Simulation summary

We ran r2SCAN shifted to the HSE06 gap on rhombohedral Gd₃BiRu₄O₁₄ (space group R3̄m) and found that its calculated onset–gap separation (E_onset − E_gap) is 0.15 eV, its photon energy hν at the 10 per micron onset of direct absorption is 1.70 eV, its α_direct at λ = 589 nm is 31 per μm and its limiting efficiency of a 0.5-micrometre-thick solar cell based on the direct absorption spectrum is 26.6 %.
We ran r2SCAN shifted to the HSE06 gap on tetragonal CeAgOTe (space group P4/nmm) and found that its calculated onset–gap separation (E_onset − E_gap) is 0.03 eV, its photon energy hν at the 10 per micron onset of direct absorption is 3.77 eV, its α_direct at λ = 589 nm is 0.00 per μm and its limiting efficiency of a 0.5-micrometre-thick solar cell based on the direct absorption spectrum is 13.0 %.
We ran r2SCAN+U shifted to the HSE06 gap on triclinic W₂O₂(PO₄)(P₂O₇) (space group P1̄) and found that its calculated onset–gap separation (E_onset − E_gap) is 1.28 eV, its photon energy hν at the 10 per micron onset of direct absorption is 4.31 eV, its α_direct at λ = 589 nm is 0.22 per μm and its limiting efficiency of a 0.5-micrometre-thick solar cell based on the direct absorption spectrum is 7.3 %.
We ran r2SCAN+rVV10 shifted to the HSE06 gap on monoclinic CsNaCeSe₃ (space group P2₁/m) and found that its calculated onset–gap separation (E_onset − E_gap) is 0.26 eV, its photon energy hν at the 10 per micron onset of direct absorption is 2.24 eV, its α_direct at λ = 589 nm is 0.63 per μm and its limiting efficiency of a 0.5-micrometre-thick solar cell based on the direct absorption spectrum is 18.0 %.
When triclinic Li₄FeWTe₂O₁₂ (space group P1) is calculated with r2SCAN+U shifted to the HSE06 gap, the calculated onset–gap separation (E_onset − E_gap) is 0.10 eV, the photon energy hν at the 10 per micron onset of direct absorption is 3.36 eV, the α_direct at λ = 589 nm is 5.5 per μm and the limiting efficiency of a 0.5-micrometre-thick solar cell based on the direct absorption spectrum is 26.3 %.
We ran r2SCAN shifted to the HSE06 gap on Ba2BiGaO6 (space group R-3m) and found that its calculated onset–gap separation (E_onset − E_gap) is 0.61 eV, its photon energy hν at the 10 per micron onset of direct absorption is 3.50 eV, its α_direct at λ = 589 nm is 0.0051 per μm and its limiting efficiency of a 0.5-micrometre-thick solar cell based on the direct absorption spectrum is 9.0 %.
When hexagonal Ga₃O₃N (space group P6̄) is calculated with r2SCAN shifted to the HSE06 gap, the calculated onset–gap separation (E_onset − E_gap) is 0.40 eV, the photon energy hν at the 10 per micron onset of direct absorption is 4.73 eV, the α_direct at λ = 589 nm is 0.00 per μm and the limiting efficiency of a 0.5-micrometre-thick solar cell based on the direct absorption spectrum is 5.3 %.
We ran r2SCAN shifted to the HSE06 gap on Ra2AcRuO6 (space group C2/m) and found that its calculated onset–gap separation (E_onset − E_gap) is 0.51 eV, its photon energy hν at the 10 per micron onset of direct absorption is 3.11 eV, its α_direct at λ = 589 nm is 0.00 per μm and its limiting efficiency of a 0.5-micrometre-thick solar cell based on the direct absorption spectrum is 4.5 %.
We ran r2SCAN+rVV10 shifted to the HSE06 gap on tetragonal Ba₂CdTe₂F₂ (space group P4̄m2) and found that its calculated onset–gap separation (E_onset − E_gap) is 0.13 eV, its photon energy hν at the 10 per micron onset of direct absorption is 3.81 eV, its α_direct at λ = 589 nm is 0.00 per μm and its limiting efficiency of a 0.5-micrometre-thick solar cell based on the direct absorption spectrum is 7.8 %.
When monoclinic C₆H₆Li₂O₆ (space group C2/m) is calculated with r2SCAN+rVV10 shifted to the HSE06 gap, the calculated onset–gap separation (E_onset − E_gap) is 0.02 eV, the photon energy hν at the 10 per micron onset of direct absorption is 2.47 eV, the α_direct at λ = 589 nm is 0.00 per μm and the limiting efficiency of a 0.5-micrometre-thick solar cell based on the direct absorption spectrum is 13.6 %.
We ran r2SCAN shifted to the HSE06 gap on triclinic ZnInGaSe₂S₂ (space group P1) and found that its calculated onset–gap separation (E_onset − E_gap) is 0.08 eV, its photon energy hν at the 10 per micron onset of direct absorption is 3.48 eV, its α_direct at λ = 589 nm is 0.00 per μm and its limiting efficiency of a 0.5-micrometre-thick solar cell based on the direct absorption spectrum is 10.2 %.
We ran r2SCAN+U+rVV10 shifted to the HSE06 gap on AcFe2Cl8 (space group P-1) and found that its calculated onset–gap separation (E_onset − E_gap) is 1.02 eV, its photon energy hν at the 10 per micron onset of direct absorption is 3.66 eV, its α_direct at λ = 589 nm is 0.00 per μm and its limiting efficiency of a 0.5-micrometre-thick solar cell based on the direct absorption spectrum is 6.9 %.
When rhombohedral BaPb₂P₂ (space group R3̄m) is calculated with r2SCAN+rVV10 shifted to the HSE06 gap, the calculated onset–gap separation (E_onset − E_gap) is 0.46 eV, the photon energy hν at the 10 per micron onset of direct absorption is 1.68 eV, the α_direct at λ = 589 nm is 15 per μm and the limiting efficiency of a 0.5-micrometre-thick solar cell based on the direct absorption spectrum is 7.8 %.
We ran r2SCAN+rVV10 shifted to the HSE06 gap on triclinic C₁₅H₁₈N₂O₅ (space group P1̄) and found that its calculated onset–gap separation (E_onset − E_gap) is 0.06 eV, its photon energy hν at the 10 per micron onset of direct absorption is 3.41 eV, its α_direct at λ = 589 nm is 0.00 per μm and its limiting efficiency of a 0.5-micrometre-thick solar cell based on the direct absorption spectrum is 1.6 %.
We ran r2SCAN shifted to the HSE06 gap on tetragonal Na₄IrO₅ (space group I4) and found that its calculated onset–gap separation (E_onset − E_gap) is 0.13 eV, its photon energy hν at the 10 per micron onset of direct absorption is 2.45 eV, its α_direct at λ = 589 nm is 0.18 per μm and its limiting efficiency of a 0.5-micrometre-thick solar cell based on the direct absorption spectrum is 16.3 %.
We ran r2SCAN+rVV10 shifted to the HSE06 gap on tetragonal ordered Mg₀.₂Cd₀.₈Se (space group I4̄) and found that its calculated onset–gap separation (E_onset − E_gap) is 0.02 eV, its photon energy hν at the 10 per micron onset of direct absorption is 3.18 eV, its α_direct at λ = 589 nm is 3.1 per μm and its limiting efficiency of a 0.5-micrometre-thick solar cell based on the direct absorption spectrum is 23.0 %.